First-principles data

* interstitial H near the interface of Al2O3 on As-terminated In0.5Ga0.5As(001), 1.2 Å into the In0.5Ga0.5As from interface 2, the lower As-terminated (001) face of In0.5Ga0.5As against Al2O3, bonded to 1 As at charge +1, bonded to 1 As at charge -1: HSE06 (remark: one site in one model; a metastable level; includes a wider rearrangement of the stack; this method missed its lab check) vertical transition level relative to the valence band maximum of In0.5Ga0.5As, q = 0 → -1 0.72 eV, energy gained by relaxing the defect in charge state -1 from the geometry of charge state 0 0.44 eV, vertical transition level relative to the valence band maximum of In0.5Ga0.5As, q = -1 → 0 -0.19 eV, energy gained by relaxing the defect in charge state 0 from the geometry of charge state -1 0.47 eV, ΔQ (0/-1) 7.1 amu^½ Å